| Formula | Case | Method | Remark | Result |
|---|---|---|---|---|
| Ge(111), with one H on each top Ge atom | band of the Ge-H stretch of GeH bonded to three Ge (5 modes per cell) at the reacting site before the step Ge-H* + SiMe3(NMe2) → Ge-SiMe3* + HNMe2, 1.2 nm² cell | r²SCAN+rVV10 | - | bond length averaged over the stretching bonds 1.545 Å; Cartesian IFC between the bonded atoms in the bond direction 14.8 eV/Å² |
| hydroxylated monoclinic HfO2(-111) with terminal and bridging OH densities of 2.3 and 2.3 nm⁻² respectively | band of the S-C stretch of CH2 bonded to C and S (one mode per cell) at the reacting site after the step OH* + EtSH → SEt* + H2O, cell area 1.3 nm² | r²SCAN+rVV10 | the product may have lower forms | bond length averaged over the stretching bonds 1.828 Å; Cartesian IFC between the bonded atoms in the bond direction 11.3 eV/Å² |
| SiO2(101) (α-cristobalite, 4.9 single silanols/nm²) | band of the C-C stretch of CH bonded to two C and Hf (mixed with the bend of CH bonded to two C and Hf; C-C stretch of CH3 bonded to C; the highest in wavenumber of 3 such; 2 modes per cell) at the reacting site after the step O-H* + Hf(MeCp)2Me(OMe) → O-Hf(MeCp)2(OMe)* + CH4, cell area 1.6 nm² | GGA-PBEsol | another conformer than in r2SCAN+rVV10; the product may have lower forms | bond length averaged over the stretching bonds 1.419 Å |
| (2×1)-reconstructed Si(100) surface with each dimer atom capped by a single H | band of the O-C stretch of CH3 bonded to O (mixed with the C-C stretch of CH2 bonded to C and Si; 3 modes per cell) at the reacting site after the step Si-H* + Si(nPr)(OMe)3 → Si-Si(nPr)(OMe)2* + MeOH, cell area 1.2 nm² | rev-vdW-DF2 | the product may have lower forms | bond length averaged over the stretching bonds 1.428 Å |
| clean Mo(110) | band of the antisymmetric Mo-N stretch of N bonded to C and three Mo (the higher in wavenumber of 2 such; one mode per cell) at the reacting site after the step NMe2* → NMe* + CH3* (earlier: NMe2 is adsorbed alone), cell area 1.1 nm² | r²SCAN+rVV10 | the product may have lower forms | bond length averaged over the stretching bonds 2.095 Å; Cartesian IFC between the bonded atoms in the bond direction 7.1 eV/Å² |
| a-InGaZnO4 surface at a coverage of 6.9 OH/nm² | band of the O-H stretch of OH bonded to Ga and Si (one mode per cell) at the reacting site after the step O-SiH2(NHtBu)* + H2O → O-SiH2(OH)* + tBuNH2 (earlier: SiH2(NHtBu)2 binds at O-H and loses NHtBu as tBuNH2), cell area 1.2 nm² | rev-vdW-DF2 | one small patch, and a learned potential made the glass; the product may have lower forms | bond length averaged over the stretching bonds 0.979 Å |
| AlN(10-10), with one NH2 on each top Al and one H on each top N | band of the Al-N stretch of NH2 bonded to Al (2 modes per cell) at the reacting site before the step N-H* + SiMe3(NMe2) → N-SiMe3* + HNMe2, 0.9 nm² cell | rev-vdW-DF2 | - | bond length averaged over the stretching bonds 1.844 Å |
| β-Si3N4(0001) with 6.0 NH2 and 6.0 NH per nm² | band of the Si-N stretch of NH2 bonded to Si (the higher in wavenumber of 2 such; 2 modes per cell) at the reacting site after the step N-H* + Hf(NMe2)4 → N-Hf(NMe2)3* + HNMe2, 1.5 nm² cell | r²SCAN+rVV10 | the product may have lower forms | bond length averaged over the stretching bonds 1.716 Å; Cartesian IFC between the bonded atoms in the bond direction 21.4 eV/Å²; band composition (share of the assigned motion) 74 % |